With transition-state theory on r2SCAN+rVV10, we obtain for the reaction Hf(NMe2)4 → HfC8H24N4(H)* (in which the surface's O-H bond parts, with what it took from the surface in brackets; Hf(NMe2)4 = tetrakis(dimethylamido)hafnium) at a full inhibitor layer of butyltrihydroxysilane (bound by Si(nBu)(OH)3 + OH* → SiC4H11O3* + H2O; 4.2 per nm²), less one molecule per cell, on amorphous HfO₂ surface bearing 6.7 OH groups per nm² (1.19 nm² cell, gas at 10 Pa) (remark: not checked against measurements; from a constrained structure, not a true saddle; one patch of a glass that a learned potential made; the reference layer relaxed to a lower form; with estimated vibrations) a log10 of the attempt frequency for reaction from the adsorbed state in s⁻¹ at 250 °C of 9.9 and a log k (base 10, k in s⁻¹) for the surface reaction from the adsorbed state at 250 °C of 8.6.